1. Mg incorporated into Al25Ga5In6N36: HSE06 momentum matrix elements and transition energies radiative capture coefficient for electrons 0.597 10⁻¹³ cm³/s
2. SrY4Si4 [Pmmn]: r²SCAN V/N 25.1 Å³/atom
3. orthorhombic PrRh2B2 [Fddd, orthorhombic]: r²SCAN V/N 14.9 Å³/atom
4. cubic Mo3Sb [Pm-3n, cubic]: r²SCAN total magnetic moment per atom 0.00 μB/atom
5. Pd4S [Cmcm]: r²SCAN V/N 16.8 Å³/atom
6. CdTe doped with phosphorus (10^19.8 cm⁻³) and sulfur (10^17.5 cm⁻³) at a growth temperature of 1000 °C and an anion share of 0.2: VASP (PBEsol) log10 of the p-type carrier density in 1/cm³ 19.80, acceptor ionization energy 0.0498 eV, log₁₀ of the concentration of compensating charges in cm⁻³ 17.77, chemical-potential supersaturation 0.0285 eV
7. ZnTe–CdTe alloy (10% CdTe) doped with As to 10^16.6 cm⁻³ and grown at 500 °C at anion share 0.5: HSE (33% exact exchange) defect energies in mass action log10 of the p-type carrier density in 1/cm³ 16.58, chemical-potential supersaturation -0.368 eV
8. trigonal LaAlN2 [P3_121, trigonal]: r2SCAN+rVV10 V/N 14.5 Å³/atom